Computed values

## In2Ge2S7 (Fd-3m)
GAM results
remark: doubtful: it includes the strain energy of another functional's geometry
ΔE_f: 0.06 eV/atom

## ReS3Se3Ta2 (Cm)
rVV10 results
ΔE_f: -0.82 eV/atom

## VNi7 (P-6m2)
DFT-HSE06 results
ΔE_f: 0.12 eV/atom

## MgPbTe6Zn4 (P3m1)
PET-OMat-S+D3(BJ) (machine-learned potential) results
ΔE_f: -0.38 eV/atom

## SSbSc2 (R-3m)
DFT-PBEsol results
ΔE_f: -1.46 eV/atom

## AgCl6FrKSc (F-43m)
PET-MAD-S 1.6 (machine-learned potential) results
ΔE_f: -2.07 eV/atom

## Rh5Ta (Cmmm)
DFT-PBEsol results
ΔE_f: -0.39 eV/atom

## PuAl2 (P6/mmm)
DFT-r2SCAN results
remark: not the ground state; doubtful: it relaxed to a cell whose proportions differ from the given one's by over 8%
ΔE_f: -0.48 eV/atom
experimental value: PuAl2 (Fd-3m): formation enthalpy -141.9 kJ/mol

## Bi2Pb2S7 (Imma)
DFT-HSE06 results
remark: doubtful: it includes the strain energy of another functional's geometry
ΔE_f: -0.04 eV/atom

## CdO4Sr3 (Pm-3m)
DFT-PBEsol results
ΔE_f: -2.37 eV/atom

## antiperovskite AlCLu3
DFT-r2SCAN results
ΔE_f: -0.60 eV/atom

## C10H12N2O4 (P-1)
r2SCAN+D4 results
remark: doubtful: it includes the strain energy of another functional's geometry
ΔE_f: -0.42 eV/atom